tetragonal Al1 Au1 Cu1 In1 Te4 [I-4]
functional: Hartree-Fock
calculated band gap: 6.32 eV

orthorhombic Ag6 Au5 Cu1 [Immm], (001) surface, 12.0 Å thick layer
functional: HSE06 hybrid DFT
calculated band gap: 0.00 eV

monoclinic Hf1 O4 V1 [C2/m], (100) surface, 12.1 Å thick layer
functional: vdW-DF-cx
calculated band gap: 0.30 eV

orthorhombic Cu1 S2 Y1 [P2<sub>1</sub>2<sub>1</sub>2<sub>1</sub>], (001) surface, 12.4 Å thick layer
functional: HISS
calculated band gap: 2.57 eV

cubic Cr1 H6 Sc2 [Fm-3m], (111) surface, 15.0 Å thick layer
functional: DFT-LDA
calculated band gap: 0.67 eV

tetragonal Au6 Cu1 In2 [P4<sub>2</sub>/mnm], (110) surface, 12.5 Å thick layer
functional: r2SCAN meta-GGA
calculated band gap: 0.00 eV

Ti3CrN4 [R-3m], (11-20) surface, 7.4 Å film
functional: r2SCAN meta-GGA
calculated band gap: 0.00 eV

orthorhombic Hf1 Sn1 Zr1 [Pnma], (100) surface, 11.7 Å thick layer
functional: HISS+SOC
calculated band gap: 0.00 eV

monoclinic Al3 Ge2 Ni1 Ru4 [C2/m]
functional: DFT (PBEsol)
calculated band gap: 0.00 eV

tetragonal Ga6 Ir4 Y1 [I-42m], (001) surface, 13.8 Å thick layer
functional: MS0
calculated band gap: 0.00 eV

tetragonal Ag1 Pd1 Sr2 [P4/mmm], (110) surface, 10.6 Å thick layer
functional: HSE06 hybrid DFT
calculated band gap: 0.00 eV

tetragonal Al1 Pd1 Rh1 Zn1 [P4mm], (110) surface, 6.4 Å thick layer
functional: HSE06 hybrid DFT
calculated band gap: 0.00 eV

orthorhombic Cd1 Se4 W1 [Pnc2]
functional: r2SCAN meta-GGA
calculated band gap: 0.00 eV

monoclinic Ag3 Cu1 Li4 O8 Sr4 [Pm]
functional: HSE06 hybrid DFT
calculated band gap: 3.10 eV

monoclinic In1 Ir1 O4 [P2<sub>1</sub>/c], (001) surface, 7.8 Å thick layer
functional: r2SCAN meta-GGA
calculated band gap: 0.00 eV

PtAgCu2 [P4/mmm]
functional: rev-vdW-DF2
calculated band gap: 0.00 eV